Calculated properties

When the (10-10) NiAs-type CoAs surface is calculated with r²SCAN, the surface energy is 1.25 J/m2. When magnesium at an interstitial site (Mg_{i}) in BaNb7O9 (space group P4/mmm, tetragonal) is calculated with r²SCAN, the E_bind (single Mg interstitial) is -0.70 eV, the intercalation voltage for one added Mg atom is -0.35 V, the volume change on inserting one Mg atom is 11.3 Å3 and the change in total magnetic moment of the cell on adding one Mg atom is 0.00 μ_B. When a germanium-on-vanadium substitution (Ge_{V}) in SnV4O12 (space group C2, monoclinic) is calculated with the study of a defect (r2SCAN, along one configuration coordinate), the defect luminescence FWHM at 300 K is 0.74 eV and the defect Huang-Rhys factor S is 21.4. When Cu3As (space group Pmmn) is calculated with r²SCAN, the magnetic moment per atom is 0.00 μ_B/atom.